DFT results

Task: estimate the r²SCAN result for orthorhombic Ba₂AgAuIn [Pmmm, orthorhombic] (m/n superlattice, m = 1, n = 1).
Answer: average distance from Au to its 10 nearest neighbors 3.307 Å